Calculated properties

compound; system; functional; remark; Zn 1s BE shift (initial state only) vs. mean Zn BE of the defect-free film [eV]; defect-induced initial-state shift in the Zn 1s binding energy of the same atom [eV]
amorphous Ga-Zn oxide (Ga:Zn = 1:2); "Zn atom (bonded to 4 O; 2.52 Å from the defect) at interstitial H (charge -1; as a hydroxyl; nearest metals Ga at 2.4 Å, Zn at 2.4 Å, Zn at 2.5 Å, Zn at 2.6 Å and Zn at 2.7 Å)"; r²SCAN; "not checked against measurements; a learned potential made the glass; metals trap two of the electrons, and in HSE06 such forms are almost never as stable as charge +1; without the cell's charged background, about 0.2 eV higher per unit of positive charge; with the core hole its sign may differ"; 0.59; 0.65
a-Ga-Zn-O (cation ratio Ga:Zn = 1:1); "Zn atom (bonded to 4 O; 3.90 Å from the defect) (the higher in shift of 2 such) at an O vacancy (charge 0; the missing O was bonded to 1 Ga and 3 Zn; nearest metals Zn at 1.4 Å, Zn at 1.8 Å, Zn at 2.1 Å, Ga at 2.2 Å and Ga at 3.5 Å)"; r²SCAN; "not checked against measurements; a learned potential made the glass; with the core hole its sign may differ"; 0.26; 0.07
a-Ga-Zn-O (cation ratio Ga:Zn = 1:5); "Zn atom (bonded to 4 O; 3.69 Å from the defect) at interstitial H (charge -1; as H on metal; nearest metals Zn at 1.6 Å, Zn at 1.7 Å, Zn at 2.4 Å, Zn at 2.4 Å and Zn at 3.0 Å)"; r²SCAN; "not checked against measurements; a learned potential made the glass; usually not the lowest form at this charge; without the cell's charged background, about 0.2 eV higher per unit of positive charge; with the core hole its sign may differ"; -0.01; 0.02